Relaxed structures from a DFT study of interstitial H in amorphous Sn-Zn oxide (Sn:Zn = 2:1)

They can include metastable forms and reference structures, such as a clean host or a free molecule. Learned potentials proposed many of the starting structures, and made any amorphous part.

A periodic cell (HO95Sn38Zn19, charge +1), relaxed in HSE06:
153
Lattice="12.2339 0 0 0 12.2339 0 0 0 12.2339" pbc="T T T"
O 8.628 8.881 0.058
O 0.467 11.064 0.212
Zn 3.079 4.409 0.309
O 1.326 3.628 0.424
O 6.751 6.618 0.408
Sn 11.636 9.274 0.395
O 4.92 0.741 0.615
O 3.522 6.396 0.658
Sn 8.869 6.884 0.716
Sn 10.22 0.4 0.838
O 9.573 2.306 0.799
O 10.879 7.362 0.754
O 12.172 1.315 1.018
O 8.89 4.818 0.974
Sn 5.123 7.487 1.129
O 8.168 12.184 1.103
O 2.929 10.772 1.201
O 6.754 2.612 1.323
O 10.406 10.622 1.287
Zn 4.933 11.018 1.365
Sn 1.581 0.11 1.602
O 4.372 3.823 1.567
Zn 8.426 10.04 1.57
Sn 12.02 3.321 1.686
Sn 0.423 6.743 1.745
O 0.359 8.72 2.072
Sn 8.436 3.305 2.238
O 5.198 9.214 2.193
Sn 4.932 1.986 2.274
O 8.343 7.569 2.448
Zn 2.1 9.449 2.485
O 11.999 5.129 2.568
O 2.832 1.279 2.701
O 10.406 0.404 2.889
O 2.025 6.767 2.946
O 10.363 3.301 2.979
Zn 7.556 0.293 3.095
O 5.197 6.779 3.082
Zn 4.501 4.963 3.209
Zn 11.246 10.884 3.233
O 0.966 11.191 3.18
O 5.484 0.257 3.289
O 7.943 10.678 3.317
O 0.487 2.461 3.419
O 7.773 4.586 3.712
O 8.156 2.008 3.801
O 5.418 3.257 3.784
Sn 8.072 6.533 4.089
O 3.093 9.218 4.119
Sn 5.042 8.598 4.189
O 10.374 9.492 4.202
Sn 10.797 1.763 4.308
Zn 11.011 4.847 4.348
O 10.057 6.575 4.333
Sn 1.901 1.477 4.59
O 7.062 8.261 4.564
O 3.121 4.985 4.695
Sn 1.877 6.568 4.88
O 0.809 8.41 4.878
Sn 8.473 9.656 4.901
Sn 6.942 3.2 5.097
O 0.123 0.779 5.205
Sn 4.883 0.071 5.335
O 3.885 1.86 5.267
Sn 11.16 7.952 5.328
O 5.379 10.273 5.35
O 2.779 11.897 5.255
Sn 1.722 10.19 5.367
O 0.008 6.024 5.49
O 10.681 3.334 5.571
O 9.92 0.435 5.662
O 6.504 1.314 5.785
O 4.496 7.466 5.894
O 7.705 5.964 5.95
O 1.785 2.83 6.107
Sn 3.675 3.684 6.084
O 5.556 4.412 6.145
Zn 8.146 0.382 6.35
O 9.48 8.464 6.317
O 12.208 10.531 6.358
O 7.867 10.706 6.455
O 8.213 3.252 6.829
Sn 11.511 0.097 6.915
O 1.994 6.572 6.925
Sn 6.036 6.345 6.952
O 2.432 9.557 7.141
H 8.076 2.366 7.282
O 6.824 8.158 7.317
Sn 6.129 10.032 7.348
O 5.094 11.889 7.349
Sn 10.303 3.62 7.53
O 10.275 5.654 7.451
O 11.831 8.043 7.527
Sn 0.055 6.028 7.646
Zn 8.715 6.961 7.561
Sn 3.429 7.809 7.715
O 0.979 0.613 7.849
O 0.095 4.007 7.84
Zn 10.281 9.479 7.805
O 3.049 3.848 8
O 10.683 1.659 8.086
O 7.927 1.038 8.17
Sn 1.522 2.501 8.169
O 4.508 6.149 8.236
Zn 5.911 1.183 8.377
Zn 0.964 9.124 8.46
O 4.624 9.217 8.524
O 10.497 11.311 8.458
Zn 2.559 11.737 8.502
O 7.286 5.795 8.599
O 5.66 3.162 8.664
Zn 7.447 3.793 8.912
O 3.12 1.277 9.115
O 9.292 8.366 9.056
O 6.816 10.457 9.234
Sn 9.421 0.737 9.448
O 9.399 3.597 9.37
O 2.299 7.875 9.381
Sn 4.274 4.379 9.494
O 1.22 10.691 9.64
O 12.053 6.077 9.681
O 0.881 2.853 10.042
Zn 10.61 7.302 10.187
Zn 11.593 11.047 10.16
O 5.791 0.779 10.306
O 6.706 8.21 10.407
Sn 8.305 9.453 10.39
Sn 5.281 9.704 10.394
O 2.545 5.209 10.467
O 3.791 11.127 10.49
Sn 6.986 6.24 10.565
O 11.059 9.25 10.748
O 8.697 11.399 10.699
O 5.148 5.541 10.828
O 8.371 1.702 10.881
Sn 0.579 4.644 10.933
O 10.935 0.516 10.985
Sn 3.949 1.107 10.964
O 7.348 4.218 11.01
O 9.018 6.385 10.998
O 4.153 3.1 11.169
Sn 2.622 7.167 11.236
Zn 0.458 1.499 11.292
Sn 9.221 3.621 11.433
Sn 2.168 10.544 11.472
O 4.242 8.502 11.648
Sn 7.117 0.233 11.653
O 2.178 0.589 11.844
O 11.165 3.961 11.882
O 1.496 8.736 11.875
O 6.191 10.661 11.995
Zn 5.822 3.811 12.206
O 0.967 6.26 12.15

A periodic cell (HO95Sn38Zn19, charge +1), relaxed in r2SCAN:
153
Lattice="12.2339 0 0 0 12.2339 0 0 0 12.2339" pbc="T T T"
Zn 5.829 3.925 0.023
O 8.585 8.879 0.139
O 0.442 11.069 0.215
O 1.346 3.622 0.421
Zn 3.067 4.438 0.362
O 6.756 6.571 0.429
Sn 11.616 9.273 0.395
O 4.964 0.755 0.579
O 3.513 6.402 0.627
Sn 8.873 6.879 0.721
Sn 10.214 0.379 0.844
O 9.596 2.307 0.819
O 10.879 7.351 0.767
O 12.165 1.303 1.018
O 8.915 4.825 0.985
Sn 5.125 7.494 1.109
O 2.921 10.752 1.179
O 8.163 12.188 1.2
O 6.78 2.602 1.312
O 10.384 10.599 1.33
Zn 4.907 11.02 1.353
Sn 1.572 0.083 1.616
O 4.417 3.863 1.581
Sn 12.011 3.326 1.665
Zn 8.418 9.992 1.667
Sn 0.422 6.761 1.756
O 0.332 8.749 2.096
O 5.25 9.241 2.167
Sn 4.969 2.014 2.294
Sn 8.453 3.312 2.265
Zn 2.139 9.341 2.43
O 8.388 7.623 2.461
O 12.081 5.123 2.605
O 2.861 1.273 2.67
O 10.405 0.387 2.901
O 2.082 6.894 2.909
O 10.381 3.33 2.987
Zn 7.613 0.326 3.148
O 5.213 6.807 3.073
Zn 4.613 4.982 3.233
Zn 11.254 10.867 3.24
O 0.979 11.158 3.233
O 5.523 0.282 3.288
O 0.494 2.44 3.396
O 7.907 10.701 3.362
O 7.837 4.631 3.715
O 5.534 3.301 3.803
O 8.194 2.021 3.87
Sn 8.134 6.577 4.107
O 3.154 9.313 4.067
Sn 5.072 8.633 4.178
Sn 10.804 1.756 4.306
O 10.395 9.549 4.294
Zn 11.05 4.873 4.361
O 10.117 6.622 4.387
Sn 1.901 1.51 4.572
O 3.149 4.994 4.62
O 7.067 8.285 4.578
Sn 1.914 6.592 4.856
O 0.845 8.43 4.877
Sn 8.464 9.698 4.935
O 0.135 0.741 5.196
O 3.897 1.92 5.184
Sn 7.035 3.284 5.196
O 2.799 11.948 5.244
Sn 4.871 0.1 5.298
Sn 1.725 10.246 5.273
O 5.475 10.331 5.343
O 0.072 5.99 5.474
Sn 11.19 8.011 5.455
O 10.77 3.329 5.553
O 9.918 0.405 5.661
O 6.45 1.355 5.92
O 4.476 7.509 5.88
O 7.686 5.99 5.95
O 1.777 2.861 6.097
Sn 3.662 3.725 6.059
O 5.548 4.428 6.238
O 9.409 8.457 6.342
O 0.029 10.498 6.436
Zn 8.228 0.623 6.46
O 7.962 10.75 6.584
O 8.263 3.287 6.813
Sn 11.52 0.082 6.93
O 2.058 6.529 6.912
Sn 6.018 6.41 6.953
O 2.472 9.646 7.089
O 6.808 8.22 7.334
O 10.285 5.631 7.441
Sn 6.101 10.085 7.377
O 4.935 11.89 7.362
Sn 10.248 3.585 7.481
O 11.847 7.956 7.477
Sn 0.093 5.981 7.631
Zn 8.762 6.908 7.556
Sn 3.378 7.856 7.733
Zn 9.489 9.83 7.734
O 1.021 0.584 7.823
O 0.083 3.97 7.876
Zn 5.909 1.245 8.043
O 3.085 3.833 7.999
O 10.683 1.643 8.078
Sn 1.527 2.483 8.169
Zn 0.812 9.309 8.208
O 7.84 0.864 8.301
O 4.514 6.21 8.277
Zn 2.694 11.697 8.354
O 4.59 9.262 8.544
O 10.428 11.338 8.476
Zn 7.518 3.76 8.65
O 7.299 5.792 8.569
O 5.718 3.089 8.828
O 9.209 8.423 9.04
O 3.137 1.275 9.079
O 6.806 10.497 9.264
O 9.399 3.521 9.382
O 2.231 7.956 9.371
Sn 9.393 0.786 9.492
Sn 4.268 4.417 9.504
O 1.203 10.712 9.587
O 12.038 6.09 9.675
H 6.026 1.96 10.056
O 0.931 2.83 10.067
Zn 10.609 7.361 10.066
Zn 11.565 11.016 10.105
O 5.821 1.003 10.297
O 2.525 5.235 10.415
Sn 5.274 9.713 10.405
Sn 7.008 6.231 10.539
O 6.696 8.221 10.462
Sn 8.315 9.479 10.489
O 3.814 11.201 10.489
O 5.145 5.574 10.844
O 10.936 9.282 10.768
O 8.675 11.432 10.815
O 8.312 1.728 10.95
Sn 0.574 4.645 10.916
O 10.927 0.513 10.976
Sn 3.862 1.141 10.959
O 7.328 4.233 11.023
O 9.039 6.421 10.973
O 4.131 3.129 11.194
Sn 2.583 7.188 11.198
Zn 0.417 1.488 11.287
Sn 9.201 3.634 11.435
Sn 2.139 10.555 11.415
O 4.196 8.55 11.658
Sn 7.095 0.29 11.778
O 2.138 0.583 11.844
O 11.168 3.952 11.881
O 1.449 8.749 11.88
O 6.167 10.716 11.991
O 0.965 6.253 12.154

A periodic cell (HO95Sn38Zn19, charge +1), relaxed in HSE06:
153
Lattice="12.2339 0 0 0 12.2339 0 0 0 12.2339" pbc="T T T"
Zn 5.841 3.913 0.022
O 8.578 8.882 0.127
O 0.454 11.074 0.22
O 1.333 3.656 0.435
Zn 3.076 4.446 0.351
O 6.752 6.594 0.422
Sn 11.636 9.277 0.404
O 4.936 0.771 0.6
O 3.518 6.422 0.624
Sn 8.876 6.88 0.719
O 9.564 2.301 0.806
O 10.875 7.375 0.788
Sn 10.226 0.398 0.853
O 12.166 1.321 1.021
O 8.914 4.825 0.975
Sn 5.126 7.503 1.106
O 2.921 10.784 1.171
O 8.173 12.183 1.155
O 6.77 2.634 1.338
O 10.406 10.617 1.314
Zn 4.911 11.026 1.329
Sn 1.574 0.109 1.611
O 4.398 3.856 1.595
Zn 8.446 10.021 1.644
Sn 12.021 3.333 1.679
Sn 0.416 6.757 1.757
O 0.363 8.735 2.08
O 5.236 9.239 2.162
Sn 4.975 2.027 2.302
Sn 8.455 3.322 2.262
Zn 2.125 9.423 2.441
O 8.394 7.585 2.461
O 12.005 5.135 2.574
O 2.849 1.277 2.688
O 10.42 0.4 2.899
O 2.034 6.797 2.939
O 10.383 3.297 2.97
Zn 7.599 0.328 3.122
O 5.191 6.817 3.063
Zn 4.572 4.989 3.24
Zn 11.258 10.874 3.245
O 0.984 11.174 3.201
O 5.521 0.303 3.299
O 0.505 2.452 3.407
O 7.942 10.709 3.355
O 7.844 4.627 3.722
O 8.174 2.03 3.847
O 5.511 3.305 3.823
Sn 8.134 6.569 4.11
O 3.141 9.27 4.069
Sn 5.067 8.617 4.174
Sn 10.831 1.761 4.302
O 10.398 9.554 4.308
Zn 11.036 4.876 4.36
O 10.103 6.63 4.412
Sn 1.916 1.497 4.581
O 7.073 8.284 4.55
O 3.154 5.001 4.672
Sn 1.881 6.567 4.875
O 0.83 8.421 4.879
Sn 8.463 9.685 4.92
O 0.152 0.757 5.201
O 3.899 1.895 5.211
Sn 7.032 3.271 5.184
O 2.808 11.92 5.227
Sn 4.883 0.091 5.298
Sn 1.754 10.21 5.302
O 5.462 10.314 5.328
O 10.749 3.327 5.543
O 0.05 5.989 5.487
Sn 11.183 8.013 5.459
O 9.947 0.421 5.657
O 6.467 1.354 5.899
O 7.669 6.004 5.946
O 4.501 7.499 5.891
O 1.807 2.846 6.108
Sn 3.684 3.706 6.066
O 5.559 4.41 6.252
O 9.412 8.469 6.338
Zn 8.24 0.61 6.442
O 0.077 10.53 6.445
O 7.954 10.737 6.555
O 8.258 3.297 6.803
Sn 11.534 0.094 6.924
O 2.037 6.521 6.917
Sn 6.018 6.406 6.957
O 2.466 9.554 7.073
O 6.807 8.218 7.324
O 4.999 11.884 7.333
Sn 6.093 10.072 7.359
Sn 10.235 3.585 7.472
O 10.274 5.622 7.452
Zn 8.754 6.919 7.546
O 11.839 7.949 7.468
Sn 0.069 5.979 7.632
Sn 3.384 7.819 7.731
Zn 9.465 9.851 7.731
O 0.997 0.638 7.849
O 0.074 3.974 7.841
Zn 5.955 1.234 8.034
O 3.105 3.822 8.005
O 10.677 1.65 8.065
Sn 1.52 2.527 8.174
Zn 0.836 9.274 8.216
O 7.871 0.838 8.292
O 4.516 6.187 8.27
O 4.588 9.244 8.525
O 10.45 11.35 8.461
Zn 2.582 11.767 8.49
Zn 7.518 3.773 8.646
O 7.292 5.803 8.578
O 5.725 3.07 8.854
O 3.115 1.303 9.14
O 9.214 8.457 9.052
O 6.783 10.474 9.254
O 9.403 3.525 9.379
O 2.253 7.931 9.375
Sn 9.422 0.782 9.471
Sn 4.272 4.402 9.515
O 1.2 10.706 9.601
O 12.037 6.077 9.671
H 6.006 1.96 10.041
O 0.904 2.868 10.06
Zn 10.614 7.373 10.083
Zn 11.547 11.004 10.115
O 5.82 1.009 10.322
O 2.534 5.234 10.446
O 6.672 8.208 10.449
Sn 5.249 9.702 10.38
Sn 7.011 6.226 10.547
Sn 8.269 9.456 10.483
O 3.797 11.196 10.5
O 5.164 5.547 10.839
O 10.996 9.259 10.781
O 8.683 11.399 10.76
O 8.338 1.704 10.922
Sn 0.569 4.663 10.934
O 10.923 0.509 10.983
Sn 3.875 1.148 11.002
O 7.354 4.236 11.028
O 9.027 6.453 10.978
O 4.14 3.13 11.201
Sn 2.586 7.195 11.207
Zn 0.414 1.511 11.282
Sn 9.209 3.618 11.43
Sn 2.137 10.563 11.434
Sn 7.144 0.247 11.707
O 4.207 8.547 11.652
O 2.135 0.604 11.853
O 11.166 3.941 11.88
O 1.473 8.761 11.877
O 6.159 10.725 11.95
O 0.956 6.278 12.153

A periodic cell (HO95Sn38Zn19, charge +1), relaxed in r2SCAN:
153
Lattice="12.2339 0 0 0 12.2339 0 0 0 12.2339" pbc="T T T"
O 0.435 11.081 0.233
O 8.57 8.868 0.349
O 1.335 3.63 0.432
Zn 3.068 4.423 0.356
O 6.774 6.601 0.472
Sn 11.612 9.296 0.46
O 5.005 0.766 0.587
O 3.489 6.397 0.657
Sn 10.194 0.422 0.842
O 9.593 2.34 0.848
Sn 8.897 6.868 0.818
O 10.898 7.38 0.811
O 12.166 1.317 1.02
O 8.919 4.835 0.98
Sn 5.109 7.483 1.122
O 2.921 10.752 1.191
O 8.135 12.218 1.163
O 6.798 2.662 1.311
O 10.38 10.655 1.337
Zn 4.91 11.045 1.378
Sn 1.584 0.104 1.608
O 4.4 3.873 1.587
Sn 12.001 3.35 1.679
Zn 8.395 10.151 1.692
Sn 0.444 6.779 1.771
O 0.359 8.769 2.132
O 5.219 9.244 2.165
Sn 4.978 2.054 2.285
Sn 8.44 3.381 2.305
Zn 2.156 9.365 2.446
O 12.043 5.159 2.602
O 8.486 7.546 2.586
O 2.846 1.289 2.661
O 10.371 0.439 2.898
O 2.092 6.883 2.927
O 10.38 3.376 2.996
Zn 7.592 0.409 3.132
O 5.158 6.821 3.082
O 0.985 11.198 3.244
O 5.508 0.33 3.273
Zn 4.622 4.982 3.266
Zn 11.264 10.967 3.265
O 0.475 2.484 3.415
O 7.785 10.773 3.36
O 5.642 3.354 3.751
O 7.947 4.689 3.828
O 8.236 2.061 3.881
O 3.135 9.306 4.093
Sn 5.067 8.624 4.154
O 10.307 9.637 4.214
Sn 10.732 1.798 4.322
Sn 8.305 6.621 4.273
Zn 11.097 4.917 4.402
Sn 1.865 1.533 4.562
O 10.283 6.751 4.634
O 7.065 8.299 4.611
O 3.177 4.993 4.661
Sn 1.898 6.551 4.865
O 0.854 8.392 4.915
Sn 8.407 9.777 4.904
O 3.893 2.019 5.068
O 0.077 0.782 5.203
Sn 7.045 3.329 5.228
O 5.374 10.396 5.238
Sn 4.861 0.223 5.278
Sn 1.738 10.257 5.279
O 2.777 12 5.274
O 0.255 5.676 5.531
O 10.691 3.357 5.568
Sn 11.203 8.381 5.58
O 9.849 0.403 5.653
O 6.442 1.429 5.865
O 4.527 7.595 5.933
Sn 3.67 3.741 6.12
O 7.766 6.07 6.082
O 1.806 2.796 6.155
O 5.552 4.537 6.178
O 12.122 10.445 6.222
O 9.363 8.628 6.382
Zn 8.161 0.694 6.462
O 7.82 10.836 6.508
Sn 11.45 0.048 6.9
O 8.236 3.305 6.873
O 2.079 6.62 6.925
Sn 6.047 6.456 7.009
O 2.407 9.736 7.162
Sn 5.935 10.166 7.193
O 4.961 11.972 7.319
O 6.754 8.323 7.392
Sn 10.226 3.575 7.512
O 10.302 5.622 7.524
O 11.86 7.937 7.522
Sn 0.115 5.926 7.574
Zn 8.845 6.938 7.597
Sn 3.405 7.896 7.745
O 0.931 0.517 7.841
Zn 9.178 9.967 7.805
O 0.055 3.915 7.923
O 3.02 3.878 8.032
O 10.641 1.62 8.064
Sn 1.505 2.43 8.182
O 7.816 0.801 8.317
Zn 5.898 1.264 8.35
O 4.528 6.262 8.318
Zn 2.578 11.631 8.347
Zn 0.856 9.129 8.418
O 10.384 11.324 8.471
O 7.316 5.862 8.628
O 4.588 9.342 8.562
O 5.649 3.204 8.672
Zn 7.479 3.786 8.722
H 7.018 9.25 8.836
O 3.091 1.211 9.041
O 9.233 8.424 9.038
O 6.956 10.231 9.06
O 9.388 3.493 9.407
O 2.266 7.973 9.399
Sn 9.373 0.788 9.493
Sn 4.27 4.43 9.511
O 12.111 6.093 9.649
O 1.121 10.66 9.632
Zn 10.616 7.257 9.985
O 0.953 2.807 10.09
Zn 11.513 11.026 10.102
O 5.749 0.657 10.236
O 2.543 5.232 10.457
O 6.795 8.292 10.521
Sn 5.298 9.72 10.452
O 3.766 11.11 10.482
Sn 7.016 6.269 10.598
Sn 8.592 9.373 10.698
O 10.812 9.311 10.848
O 8.611 11.373 10.779
Sn 3.925 1.103 10.902
Sn 0.58 4.629 10.917
O 5.163 5.567 10.88
O 10.901 0.513 10.984
O 8.307 1.698 10.97
O 7.365 4.263 11.008
O 9.036 6.572 11.029
O 4.155 3.098 11.171
Sn 2.572 7.178 11.231
Zn 0.433 1.468 11.302
Sn 2.118 10.553 11.438
Sn 9.198 3.587 11.453
O 4.22 8.491 11.643
Sn 7.024 0.286 11.731
O 2.175 0.569 11.825
O 11.159 3.968 11.872
O 1.408 8.745 11.875
O 6.165 10.664 12.022
Zn 5.831 3.873 12.199
O 0.944 6.254 12.156

A periodic cell (HO95Sn38Zn19, charge +1), relaxed in HSE06:
153
Lattice="12.2339 0 0 0 12.2339 0 0 0 12.2339" pbc="T T T"
O 0.443 11.088 0.224
Zn 3.08 4.431 0.344
O 1.325 3.666 0.447
O 8.564 8.866 0.367
O 6.771 6.631 0.463
Sn 11.634 9.302 0.465
O 5.007 0.785 0.59
O 3.492 6.419 0.658
Sn 10.201 0.436 0.849
O 9.563 2.333 0.831
Sn 8.906 6.867 0.824
O 10.9 7.404 0.83
O 12.167 1.334 1.017
O 8.926 4.838 0.971
Sn 5.109 7.491 1.123
O 8.146 12.213 1.132
O 2.921 10.787 1.173
O 6.793 2.701 1.334
O 10.405 10.67 1.324
Zn 4.908 11.051 1.358
Sn 1.586 0.133 1.596
O 4.381 3.864 1.598
Sn 12.014 3.355 1.694
Zn 8.43 10.17 1.695
Sn 0.443 6.772 1.773
O 0.4 8.754 2.107
O 5.194 9.241 2.167
Sn 4.991 2.067 2.284
Sn 8.45 3.391 2.3
Zn 2.143 9.464 2.462
O 11.963 5.173 2.568
O 8.504 7.506 2.594
O 2.834 1.293 2.672
O 10.385 0.45 2.894
O 10.384 3.338 2.976
O 2.046 6.782 2.96
Zn 7.579 0.412 3.119
O 5.14 6.829 3.075
O 0.987 11.215 3.199
O 5.5 0.347 3.274
Zn 4.583 4.985 3.271
Zn 11.267 10.975 3.272
O 0.489 2.495 3.423
O 7.82 10.783 3.368
O 5.613 3.354 3.769
O 7.952 4.683 3.833
O 8.218 2.072 3.857
O 3.118 9.274 4.103
Sn 5.058 8.612 4.153
O 10.309 9.641 4.231
Sn 10.754 1.8 4.319
Sn 8.303 6.61 4.279
Zn 11.093 4.921 4.404
Sn 1.875 1.523 4.569
O 7.069 8.297 4.584
O 3.184 5.001 4.714
O 10.268 6.756 4.666
Sn 1.875 6.531 4.889
O 0.843 8.385 4.926
Sn 8.404 9.762 4.903
O 3.892 1.993 5.098
O 0.089 0.791 5.201
Sn 7.041 3.315 5.213
O 5.362 10.38 5.232
Sn 4.868 0.214 5.274
Sn 1.757 10.227 5.317
O 2.778 11.974 5.253
O 0.241 5.669 5.549
O 10.677 3.354 5.557
Sn 11.197 8.382 5.585
O 9.872 0.421 5.652
O 6.456 1.417 5.833
O 4.536 7.591 5.942
Sn 3.689 3.722 6.127
O 7.748 6.085 6.079
O 1.83 2.779 6.164
O 5.561 4.516 6.194
O 12.143 10.465 6.214
O 9.368 8.643 6.384
Zn 8.164 0.68 6.45
O 7.811 10.822 6.49
Sn 11.46 0.057 6.894
O 8.235 3.315 6.855
O 2.06 6.628 6.933
Sn 6.043 6.454 7.012
O 2.405 9.7 7.174
Sn 5.926 10.15 7.183
O 4.991 11.966 7.293
O 6.747 8.319 7.376
Sn 10.219 3.568 7.501
O 10.292 5.609 7.542
O 11.854 7.927 7.516
Sn 0.093 5.918 7.577
Zn 8.837 6.947 7.591
Sn 3.409 7.873 7.747
O 0.919 0.549 7.847
Zn 9.16 9.984 7.81
O 0.049 3.911 7.896
O 3.039 3.863 8.037
O 10.636 1.622 8.054
Sn 1.506 2.451 8.187
O 7.835 0.792 8.31
O 4.526 6.244 8.308
Zn 5.918 1.252 8.362
Zn 0.875 9.097 8.432
Zn 2.524 11.654 8.41
O 10.395 11.337 8.46
O 7.307 5.877 8.637
O 4.586 9.318 8.552
O 5.654 3.2 8.692
Zn 7.481 3.804 8.705
H 7.01 9.268 8.851
O 9.239 8.446 9.043
O 6.913 10.244 9.044
O 3.072 1.219 9.078
O 9.389 3.475 9.402
O 2.279 7.945 9.402
Sn 9.386 0.791 9.477
Sn 4.277 4.423 9.517
O 12.11 6.076 9.646
O 1.111 10.656 9.638
Zn 10.625 7.259 9.992
O 0.939 2.836 10.085
Zn 11.494 11.017 10.108
O 5.744 0.653 10.248
Sn 5.289 9.711 10.435
O 2.554 5.233 10.485
O 6.803 8.301 10.502
O 3.758 11.1 10.484
Sn 7.02 6.278 10.605
Sn 8.604 9.336 10.719
O 8.607 11.333 10.743
Sn 3.934 1.109 10.921
Sn 0.581 4.642 10.934
O 5.183 5.549 10.873
O 10.82 9.3 10.869
O 10.887 0.511 10.99
O 8.312 1.672 10.951
O 7.398 4.281 11.012
O 9.026 6.626 11.037
O 4.166 3.097 11.168
Sn 2.577 7.186 11.241
Zn 0.425 1.486 11.293
Sn 9.205 3.567 11.445
Sn 2.114 10.567 11.44
O 4.239 8.478 11.63
Sn 7.053 0.24 11.688
O 2.177 0.588 11.826
O 11.159 3.952 11.864
O 1.422 8.762 11.855
O 6.148 10.664 11.999
Zn 5.849 3.865 12.188
O 0.938 6.277 12.154

A periodic cell (HO95Sn38Zn19, charge -1), relaxed in r2SCAN:
153
Lattice="12.2339 0 0 0 12.2339 0 0 0 12.2339" pbc="T T T"
Zn 5.838 3.921 0.006
O 8.581 8.908 0.123
O 0.419 11.117 0.148
O 1.341 3.669 0.446
Zn 3.079 4.442 0.359
O 6.766 6.61 0.422
Sn 11.629 9.307 0.396
O 4.972 0.769 0.595
O 3.53 6.419 0.695
Sn 8.881 6.919 0.713
Sn 10.198 0.421 0.809
O 9.589 2.348 0.797
O 10.884 7.403 0.816
O 12.143 1.374 0.954
O 8.906 4.865 0.963
Sn 5.144 7.523 1.133
O 8.141 12.223 1.149
O 2.917 10.837 1.199
O 6.783 2.646 1.305
O 10.373 10.642 1.295
Zn 4.921 11.052 1.39
Sn 1.584 0.226 1.554
O 4.435 3.909 1.574
Zn 8.387 10.089 1.599
Sn 11.993 3.372 1.655
Sn 0.441 6.824 1.822
O 0.349 8.819 2.111
Sn 8.458 3.356 2.241
O 5.231 9.258 2.204
Sn 4.965 2.042 2.27
O 8.369 7.648 2.45
O 2.877 1.44 2.608
O 12.053 5.163 2.597
Zn 2.058 9.604 2.591
O 10.391 0.435 2.869
O 10.386 3.363 2.969
O 2.077 6.858 2.972
Zn 7.596 0.372 3.126
O 5.242 6.806 3.088
O 0.925 11.333 3.077
O 5.522 0.285 3.243
Zn 11.265 10.919 3.207
Zn 4.565 4.996 3.253
O 7.905 10.74 3.333
O 0.485 2.426 3.376
O 7.811 4.66 3.693
O 8.235 2.061 3.812
O 5.496 3.294 3.798
Sn 8.148 6.599 4.093
Sn 5.069 8.611 4.202
O 3.127 9.227 4.16
Sn 10.813 1.78 4.291
O 10.414 9.621 4.294
Zn 11.078 4.925 4.362
O 10.133 6.672 4.35
Sn 1.929 1.515 4.544
O 3.127 5.016 4.648
O 7.084 8.306 4.577
O 0.825 8.544 4.839
O 2.89 11.908 4.839
Sn 1.967 6.71 4.935
Sn 8.48 9.728 4.897
O 0.161 0.782 5.242
Sn 7.027 3.275 5.156
Sn 4.931 0.129 5.292
O 3.895 1.912 5.29
O 5.439 10.307 5.344
Sn 11.217 8.057 5.445
O 10.754 3.369 5.524
O 0.078 6.09 5.468
Sn 1.886 10.271 5.55
O 9.915 0.415 5.63
O 6.549 1.346 5.72
O 7.751 6.017 5.943
O 4.505 7.423 5.887
O 1.772 2.857 6.103
Sn 3.654 3.757 6.095
O 5.556 4.471 6.156
O 9.429 8.486 6.316
Zn 8.2 0.616 6.447
O 0.108 10.563 6.545
O 7.975 10.745 6.56
O 8.23 3.327 6.793
Sn 11.485 0.123 6.941
Sn 6.069 6.38 6.93
O 2.086 6.324 6.976
O 2.296 9.017 6.999
H 2.746 11.289 7.07
O 6.807 8.215 7.331
O 5.201 11.954 7.304
O 10.274 5.661 7.416
Sn 6.097 10.086 7.364
Sn 10.188 3.622 7.452
O 11.821 7.958 7.506
Sn 0.082 5.989 7.621
Zn 8.775 6.951 7.553
Zn 9.48 9.853 7.715
O 0.021 3.987 7.835
Sn 3.43 7.674 7.831
O 10.549 1.681 8.024
O 3.04 3.893 8.027
O 0.775 0.74 8.077
Sn 1.48 2.581 8.182
O 7.839 0.884 8.281
O 4.605 6.128 8.307
Zn 0.853 9.213 8.318
Zn 5.911 1.219 8.377
O 4.557 9.253 8.519
O 10.406 11.357 8.475
Zn 2.425 11.869 8.486
O 7.333 5.804 8.564
O 5.649 3.17 8.665
Zn 7.475 3.734 8.669
O 9.204 8.453 9.027
O 3.078 1.359 9.127
O 6.807 10.473 9.255
O 9.38 3.604 9.371
O 2.27 7.881 9.447
Sn 9.371 0.788 9.479
Sn 4.279 4.373 9.539
O 1.175 10.673 9.617
O 12.034 6.107 9.678
Zn 10.609 7.391 10.046
O 0.875 2.926 10.076
Zn 11.547 11.03 10.11
O 5.762 0.775 10.286
O 6.667 8.221 10.439
Sn 5.244 9.736 10.394
O 2.546 5.228 10.503
Sn 7 6.244 10.53
Sn 8.277 9.485 10.473
O 3.767 11.174 10.512
O 10.953 9.276 10.765
O 8.671 11.433 10.795
O 10.914 0.542 10.948
O 8.322 1.743 10.933
O 5.141 5.58 10.862
Sn 3.934 1.136 10.951
O 7.327 4.254 11.005
Sn 0.567 4.707 10.962
O 9.038 6.468 10.966
Zn 0.413 1.512 11.221
O 4.162 3.125 11.219
Sn 2.607 7.193 11.284
Sn 9.196 3.653 11.411
Sn 2.134 10.559 11.457
Sn 7.049 0.293 11.711
O 4.208 8.556 11.685
O 2.149 0.651 11.811
O 11.149 4.021 11.9
O 1.445 8.762 11.904
O 6.174 10.668 12.014
O 0.959 6.3 12.208
